First-principles data

We ran r2SCAN+rVV10//rev-vdW-DF2 on the reaction Ru(CH2CHCH2)2(cod)* + O* → Ru(CH2CHCH2)(cod)* + CH2CHCH2O* on Ru(0001) (cod: 1,5-cyclooctadiene) (remark: this method puts whole depositions too far uphill) and found that its reaction energy for separately adsorbed reactants and products is -1.64 eV.

When the etch step *Mo + *I → MoI(g) (the Mo is an adatom, and takes I from the terrace) on Mo(110) with 0.9 I per nm² on its terrace (1.12 nm² cell) is calculated with RPBE//r2SCAN+rVV10 (remark: not checked against measurements), the reaction energy with the adsorbed products as the final state is 0.16 eV.